MnFe<sub>7</sub>P<sub>8</sub>O<sub>32</sub> (Pm) by r2SCAN+U -> magnetic moment 0.02 μB per atom
RuVP<sub>2</sub> (Pmc2<sub>1</sub>) by DFT (r2SCAN) (remark: metallic, and in good metals electrons carry most of the heat) -> bulk over shear modulus 1.57, longitudinal sound speed 7.05 km/s, transverse sound speed 4.14 km/s, mean sound speed 4.58 km/s, Debye temperature 574 K, minimum lattice thermal conductivity 1.5 W/(m K)
SnAlSe<sub>2</sub> (I4/mcm) by r2SCAN+rVV10 -> states at Fermi level with spin-orbit coupling 0.32 per eV per atom
Au<sub>4</sub>CuCa<sub>2</sub>Ge<sub>3</sub> (P-4m2) by DFT (r2SCAN) -> plasma frequency 4.76 eV, rms Fermi velocity 7.30 ×10⁵ m/s, resistivity times mean free path 16.5 ×10⁻¹⁶ Ω m², lowest plasma frequency 4.04 eV, highest plasma frequency 5.09 eV, resistivity times mean free path along best axis 14.3 ×10⁻¹⁶ Ω m²
SrVF4 (C2/c) by r2SCAN+U -> nearest neighbours (V–F) 2.04 Å, nearest neighbours (Sr–F) 2.40 Å
PuBO3 (P21/m, monoclinic) by DFT (r2SCAN) -> magnetisation 0.96 T
W<sub>5</sub>Ta<sub>3</sub> (P4/mmm) by DFT (r2SCAN) -> nearest neighbours (W–W) 2.73 Å, nearest neighbours (Ta–W) 2.78 Å
CsCaCO<sub>3</sub>F (P-62m) by r2SCAN shifted to the HSE06 gap -> refractive index at 589 nm (across c) 1.63, refractive index at 589 nm (along c) 1.53
NiLa<sub>2</sub>Sb<sub>4</sub> (P-4m2) by r2SCAN+rVV10 -> formation energy -0.95 eV per atom
YNiRu2B (P4/mmm) by DFT (r2SCAN) -> permittivity at 633 nm (ε1) 3.2, permittivity at 633 nm (ε2) 22
Cr<sub>2</sub>CaCs<sub>3</sub>Br<sub>9</sub> (P-3m1) by r2SCAN+U+rVV10 -> formation energy -1.69 eV per atom
bismuth zinc oxyborate (Bi2ZnB2O7) (Pba2) by DFT (r2SCAN) -> elastic constant (C44) 58.8 GPa, elastic constant (C55) 57.7 GPa, elastic constant (C66) 48.7 GPa
VTl<sub>3</sub>Se<sub>2</sub>S<sub>2</sub> (Fmm2) by r2SCAN+rVV10 -> mean Bader basin volume (Tl) 28.9 Å³, mean Bader basin volume (V) 10.3 Å³, mean Bader basin volume (Se) 32.6 Å³, mean Bader basin volume (S) 29.5 Å³
V<sub>3</sub>Nb<sub>2</sub>B<sub>6</sub> (Cmmm) by DFT (r2SCAN) -> mean Bader charge (Nb) 1.11 e, mean Bader charge (V) 1.12 e, mean Bader charge (B) -0.93 e
Y<sub>5</sub>CsS<sub>8</sub> (C2/m) by r2SCAN+rVV10 -> hole mass (along b) 1.5 m_e, hole mass (at 3° from the normal to the bc plane) 1.5 m_e, hole mass (at 3° from c) 2.5 m_e
In<sub>3</sub>PdY<sub>3</sub>Ge<sub>2</sub> (P-62m) by DFT (r2SCAN) -> permittivity at 633 nm (ε1) 6.3, permittivity at 633 nm (ε2) 22
NiBa<sub>2</sub>F<sub>6</sub> (Cmce) by r2SCAN+U -> effective density of valence states at 300 K 1.4e+21 per cm³, distance to the next valence band of its spin 0.00 eV, distance to the valence top of the other spin 0.33 eV
GaPtNi (Pnma) by DFT (r2SCAN) -> theoretical band gap with spin-orbit coupling 0.00 eV
Sn<sub>3</sub>Mg<sub>4</sub>Ba (P4/mmm) by DFT (r2SCAN) -> volume 28.0 Å³ per atom
Pd<sub>3</sub>HfSc<sub>2</sub>Ge<sub>3</sub> (Amm2) by DFT (r2SCAN) -> nearest neighbours (Pd–Ge) 2.56 Å, nearest neighbours (Hf–Ge) 2.78 Å, nearest neighbours (Sc–Ge) 2.81 Å
cerium silver bromide Ce2AgBr8 (C2/m, monoclinic) by r2SCAN+rVV10 -> site moments (Ag) -0.18 μB, site moments (Ce) 0.81 μB
Rh<sub>7</sub>Y<sub>4</sub>Sb<sub>6</sub> (Im-3m) by DFT (r2SCAN) -> mean Bader charge (Y) 1.74 e, mean Bader charge (Rh) -0.78 e, mean Bader charge (Sb) -0.25 e
ScBi<sub>2</sub>Ba<sub>3</sub>O<sub>9</sub> (P-3m1) by DFT (r2SCAN) -> electrons per atom (filled shells, Sc 3d) 1.2, band centre from the Fermi level (filled shells, Sc 3d) -3.77 eV, electrons per atom (filled shells, O 2p) 5.1, band centre from the Fermi level (filled shells, O 2p) -3.20 eV
Ta4Pt5Sn5 (I-4) by DFT (r2SCAN) -> mean Bader charge (Ta) 1.56 e, mean Bader charge (Pt) -1.74 e, mean Bader charge (Sn) 0.49 e
lead titanium oxide (PbTiO<sub>3</sub>) (P2<sub>1</sub>/m) by r2SCAN+SOC -> valence spin splitting 0.00 meV, valence spin splitting coefficient α 0.00 eV Å, conduction spin splitting 0.00 meV, conduction spin splitting coefficient α 0.00 eV Å
SmIrSi3 (I4mm) by DFT (r2SCAN) -> mean interband ε2 from 800 to 2500 nm 27
MnFrAs (P4/nmm) by r2SCAN+rVV10 -> nearest neighbours (Mn–As) 2.60 Å, nearest neighbours (Fr–As) 3.60 Å
MgVF5 (P21/c) by r2SCAN+U -> electron density of states mass 25 m_e, effective density of conduction states at 300 K 3.2e+21 per cm³, distance to the next conduction band of its spin 0.00 eV, distance to the conduction bottom of the other spin 1.26 eV, hole density of states mass 28 m_e, effective density of valence states at 300 K 3.7e+21 per cm³
melilite-type Be<sub>2</sub>Y<sub>2</sub>GeO<sub>7</sub> by r2SCAN shifted to the HSE06 gap -> onset of direct absorption at 1 per μm 6.46 eV, theoretical onset above band gap 0.01 eV, onset of direct absorption at 10 per μm 7.19 eV, direct absorption at 589 nm 0.00 per μm, efficiency of an ideal solar cell 0.5 μm thick by direct absorption 0.0 %
C<sub>28</sub>H<sub>28</sub>N<sub>2</sub>O<sub>4</sub> (P-1) by r2SCAN+rVV10 -> mean Bader charge (C) 0.11 e, mean Bader charge (H) 0.08 e, mean Bader charge (O) -0.98 e, mean Bader charge (N) -0.70 e
Ga<sub>9</sub>Ni<sub>2</sub>Ba (P6/mmm) by DFT (r2SCAN) -> unscreened plasma energy of free electrons 4.16 eV, least unscreened plasma energy over polarisations 4.03 eV, lowest plasmon 13.27 eV, plasmonic quality −ε1/ε2 at 633 nm 0.37, sunlight absorbed by an opaque piece 32 %, daylight through a 10 nm film 14 %
L12 Pd<sub>3</sub>Cr by DFT (r2SCAN) -> states at the Fermi level 1.35 per eV per atom